DFT results

With GGA-PBEsol, we obtain for Sb₄TeSe (#164) (remark: doubtful) a near-Fermi-level density of states (DOS, window half-width ≈ 0.4 eV) of 0.441 states/eV per atom.
Calculations on Na₈IrPtO₈ (#83) (+3.6% strain along the [110] axis, no transverse cell relaxation) with GGA-PBEsol (remark: doubtful: a missing or small moment may come from starting with too little spin, or none) yield a near-Fermi-level density of states (DOS, window half-width ≈ 0.4 eV) of 0.778 states/eV per atom.
With GGA-PBE, we obtain for Cu₂Cd₅ (#194) (-0.75% [0001] uniaxial strain) a near-Fermi-level density of states (DOS, window half-width ≈ 0.4 eV) of 0.255 states/eV per atom.
Calculations on V₂S₃Se (#187) (+3% (0001) biaxial strain) with r2SCAN+rVV10 yield a near-Fermi-level density of states (DOS, window half-width ≈ 0.4 eV) of 0.272 states/eV per atom, a spin polarisation near the Fermi level of -7.21 % and a max. atomic spin moment m_s of 1.067 μB.
Calculations on SrTiZn₆Ge₃ (#174) with GGA-PBE yield a near-Fermi-level density of states (DOS, window half-width ≈ 0.4 eV) of 0.353 states/eV per atom.
With rSCAN, we obtain for SnTe₂ (#227) a near-Fermi-level density of states (DOS, window half-width ≈ 0.4 eV) of 0.524 states/eV per atom.
Calculations on Ta6CP5 (P2/m) with SCAN yield a near-Fermi-level density of states (DOS, window half-width ≈ 0.4 eV) of 0.504 states/eV per atom.
Calculations on Hf₄AlN₃ (#194) (+0.5% (0001) biaxial strain) with GGA-PBE yield a near-Fermi-level density of states (DOS, window half-width ≈ 0.4 eV) of 0.242 states/eV per atom, a total energy per atom referenced to zero strain of 0.715 meV atom⁻¹ and a mean in-plane stress σ_∥ (positive = tensile) of 1.839 GPa.
With GGA-PBEsol, we obtain for WVC₂ (#156) a near-Fermi-level density of states (DOS, window half-width ≈ 0.4 eV) of 0.544 states/eV per atom.
With GGA-PBE, we obtain for HfTi₂Mo₃N₆ (#156) a near-Fermi-level density of states (DOS, window half-width ≈ 0.4 eV) of 0.404 states/eV per atom.
Calculations on TaZr₂C₂Si (#156) with GGA-PBEsol yield a near-Fermi-level density of states (DOS, window half-width ≈ 0.4 eV) of 0.328 states/eV per atom.
With GGA-PBEsol, we obtain for MoReS₂Te₂ (#44) (+2.4% (001) biaxial strain) (remark: doubtful: the average over energy may be far from the value at the Fermi level itself, and can even change the other way) a near-Fermi-level density of states (DOS, window half-width ≈ 0.4 eV) of 0.419 states/eV per atom.